At the HSE level, LaPd2Al3 (P6/mmm) (r2SCAN structure) shows a ballistic conductance per unit area across the (0001) plane of 0.460 ×10¹⁵ S/m², a ballistic conductance per unit area across the (10-10) plane of 0.640 ×10¹⁵ S/m², a ballistic conductance per unit area across the (11-20) plane of 0.654 ×10¹⁵ S/m² and a ballistic conductance per unit area across the (10-11) plane of 0.613 ×10¹⁵ S/m².